r²SCAN+rVV10 predicts that the reaction AsH2C(CH3)3(g) + CH3* → AsHC(CH3)3* + CH4(g) (exchange with a surface group; the molecule's H atom bonds to the surface group's C atom, and the rest of the molecule stays on the surface) at a surface Ga atom on otherwise clean GaP(001)-2×4 with mixed dimers (a neighbouring P bears H, 2.36 nm² cell) has a TS bond length of the new H-C bond of 1.50 Å, a saddle-point distance R(As···H) of the bond broken in the reaction of 1.84 Å, a saddle-point distance R(Ga···C) of the bond broken in the reaction of 2.19 Å and a lower bound for the imaginary frequency ν‡ at the saddle point of 1228 cm⁻¹.
r²SCAN+rVV10 gives the reaction N-H* + MnCp2 → N-Mn(C5H5)* + CpH (first ligand exchange) on β-Si3N4(0001) bearing 6.0 NH2 groups and 6.0 NH groups per nm² (surface supercell of 1.50 nm²) a d(H–C) at the TS (bond formed) of 1.27 Å, a d(Mn–N) at the TS (bond formed) of 2.04 Å, a transition-state interatomic distance of the N–H bond broken in the reaction of 1.56 Å, a TS bond length r(Mn–C), shortest of 5 bonds broken in the reaction of 2.45 Å, a TS bond length r(Mn–C), longest of 5 bonds broken in the reaction of 3.67 Å and a lower bound on the imaginary vibrational wavenumber of the transition state of 684 cm⁻¹.